PBEsol on rescaled r2SCAN geometries run on Ti2CN (space group I4_1/amd), O at a vacancy trap on the C sublattice (remark: not checked against measurements; the lowest interstitial has a host atom off its site, which may take a high barrier to reach; in the undisturbed crystal it would dissolve less, bind to vacancies much more strongly and perhaps move faster; the lone vacancy reconstructs, with one N atom moved from its own site to a site of C) finished: log₁₀ c_v for 50% O trapping at 100 °C (c_v in vacancies per host atom) = -67.0, log₁₀ c_v for 50% O trapping at 400 °C (c_v in vacancies per host atom) = -37.0, log₁₀ c_v for 50% O trapping at 800 °C (c_v in vacancies per host atom) = -23.1